Simulation summary

1. monoclinic HfO2, Sn_Hf–W_Hf, charge 0, spin 1, about C1 symmetry, nucleus: Hf with 7 O at 2.05 to 2.24 Å, 3.56 Å from the atom with the most spin, mean of 2 alike: DD-PBE0 on HSE06 geometries (remark: hardly checked against measurements for such a metal; the isotropic part lacks core polarization) ¹⁷⁷Hf Fermi contact hyperfine interaction 4.93 MHz, axial part (A∥ − A_iso)/2 of the ¹⁷⁷Hf hyperfine tensor 0.23 MHz
2. wurtzite AlN in P63mc, Hf_Al center, charge 0, spin 1/2, about Cs symmetry, nucleus: Hf with 5 N at 2.02 to 2.94 Å, part of the defect and with the most spin: r2SCAN on HSE06 geometries (remark: hardly checked against measurements for such a metal; the orbital term is left out, and may be large; the isotropic part lacks core polarization) ¹⁷⁷Hf Fermi contact hyperfine interaction 123 MHz, axial part (A∥ − A_iso)/2 of the ¹⁷⁷Hf hyperfine tensor 24.2 MHz
3. bixbyite Y2O3, Hf_Y–V_Y, charge -1, spin 1/2, on the Y site with 6 O at a mean 2.28 Å and the Y site with 6 O at a mean 2.28 Å, about C1 symmetry, nucleus: Hf with 6 O at 1.98 to 2.27 Å, part of the defect, 5.67 Å from the atom with the most spin: HSE06 hybrid DFT (remark: this charge is never the stable one; the isotropic part lacks core polarization) ¹⁷⁷Hf Fermi contact hyperfine interaction -0.02 MHz, axial part (A∥ − A_iso)/2 of the ¹⁷⁷Hf hyperfine tensor 0.02 MHz
4. beta-Ga2O3 in C2/m, Hf on Ga's site next to Li on Ga's site, charge +1, spin 1, on the Ga site with 4 O at a mean 1.84 Å and the Ga site with 6 O at a mean 2.00 Å, about C1 symmetry, nucleus: Hf with 6 O at 2.02 to 2.15 Å, part of the defect, 4.85 Å from the atom with the most spin: HSE06 hybrid DFT (remark: the isotropic part lacks core polarization) ¹⁷⁷Hf Fermi contact hyperfine interaction -0.04 MHz, axial part (A∥ − A_iso)/2 of the ¹⁷⁷Hf hyperfine tensor 0.02 MHz
5. HfZrO4 in Pc, F on O's site next to Sc on Hf's site, polar orthorhombic phase, Hf and Zr in alternate (001) planes, charge +1, spin 1/2, on the O site with 2 Hf and 1 Zr at a mean 2.11 Å, about C1 symmetry, nucleus: Hf with 7 O at 2.02 to 2.26 Å, 3.18 Å from the atom with the most spin: r2SCAN on HSE06 geometries (remark: a lower, rearranged state exists; the isotropic part lacks core polarization) ¹⁷⁷Hf Fermi contact hyperfine interaction -2.17 MHz, axial part (A∥ − A_iso)/2 of the ¹⁷⁷Hf hyperfine tensor 0.34 MHz
6. HfSiO4 in I41/amd, La on Hf's site next to Ti on Hf's site, charge +1, spin 1, about C1 symmetry, nucleus: Hf with 8 O at 2.04 to 2.29 Å, 8.56 Å from the atom with the most spin: PBEsol on HSE06 geometries (remark: the isotropic part lacks core polarization) ¹⁷⁷Hf Fermi contact hyperfine interaction -6.25 MHz, axial part (A∥ − A_iso)/2 of the ¹⁷⁷Hf hyperfine tensor -0.21 MHz